We ran r2SCAN+rVV10 on VAu5BeSb3 (space group Cm) and found that its maximum atomic magnetic moment μ_max is 2.10 μ_B, its μ_0M_s is 0.00 T, its Fermi-level spin polarization magnitude is 3 % and its E(lowest non-FM order) − E(FM) is -163 meV per magnetic atom.

When Cu2PtRuO5 (space group Pm) is calculated with DFT-r2SCAN, the maximum atomic magnetic moment μ_max is 0.82 μ_B, the μ_0M_s is 0.02 T and the Fermi-level spin polarization magnitude is 35 %.

We ran DFT-r2SCAN on UIr2 (space group P63/mmc) and found that its maximum atomic magnetic moment μ_max is 2.00 μ_B, its μ_0M_s is 0.00 T, its Fermi-level spin polarization magnitude is 0.00 % and its E(lowest non-FM order) − E(FM) is -17 meV per magnetic atom.

When Ta2Co3Ge (space group P63/mmc) is calculated with DFT-r2SCAN, the maximum atomic magnetic moment μ_max is 1.05 μ_B, the μ_0M_s is 0.00 T, the Fermi-level spin polarization magnitude is 0.00 % and the E(lowest non-FM order) − E(FM) is -7 meV per magnetic atom.

We ran DFT-r2SCAN on Sr2Mo2O5 (space group Cmcm) and found that its maximum atomic magnetic moment μ_max is 0.88 μ_B.

When MnHf2TaN5 (space group Cmcm) is calculated with DFT-r2SCAN, the maximum atomic magnetic moment μ_max is 3.94 μ_B, the μ_0M_s is 0.00 T, the Fermi-level spin polarization magnitude is 0.00 % and the E(lowest non-FM order) − E(FM) is -47 meV per magnetic atom.

When Cr2Pt4Si (space group I4/mmm) is calculated with DFT-r2SCAN, the maximum atomic magnetic moment μ_max is 3.24 μ_B, the μ_0M_s is 0.00 T, the Fermi-level spin polarization magnitude is 0.00 % and the E(lowest non-FM order) − E(FM) is -407 meV per magnetic atom.

We ran r2SCAN+U on Ni2ZrO5 (space group Pnnm) and found that its maximum atomic magnetic moment μ_max is 1.61 μ_B, its μ_0M_s is 0.00 T and its E(lowest non-FM order) − E(FM) is -6 meV per magnetic atom.

We ran r2SCAN+U+rVV10 on (H3O)Fe2O(AsF6)4F (space group Pm) and found that its maximum atomic magnetic moment μ_max is 3.77 μ_B, its μ_0M_s is 0.00 T and its E(lowest non-FM order) − E(FM) is -172 meV per magnetic atom.

We ran DFT-r2SCAN on Y2HfSi (space group P42/n) (remark: the magnetic order is undecided) and found that its maximum atomic magnetic moment μ_max is 0.27 μ_B, its μ_0M_s is 0.15 T, its Fermi-level spin polarization magnitude is 9 % and its E(lowest non-FM order) − E(FM) is -1 meV per magnetic atom.

We ran r2SCAN+U on CuMgFeTiO5 (space group P21) and found that its maximum atomic magnetic moment μ_max is 3.71 μ_B, its μ_0M_s is 0.00 T and its E(lowest non-FM order) − E(FM) is -253 meV per magnetic atom.

We ran DFT-r2SCAN on In2W2O5 (space group P21/c) (remark: the magnetic order is undecided) and found that its maximum atomic magnetic moment μ_max is 0.08 μ_B, its μ_0M_s is 0.01 T and its Fermi-level spin polarization magnitude is 18 %.